Computed values

dissociative electron attachment to gas-phase MoCl₄Br yielding MoCl₄⁻ + Br by ωB97M-V//ωB97X-D3(BJ) (remark: not checked against measurements; far from the other functionals) → thermochemical threshold energy at 0 K -1.93 eV
As–Tc pair (neutral atoms, isolated), spin-polarized (unrestricted), lowest state found by scalar-relativistic r2SCAN → net number of unpaired spins (0.8 Å apart) 0.00, net number of unpaired spins (0.9 Å apart) 0.00, net number of unpaired spins (1 Å apart) 0.00, net number of unpaired spins (1.1 Å apart) 0.00, net number of unpaired spins (1.3 Å apart) 2, net number of unpaired spins (1.4 Å apart) 2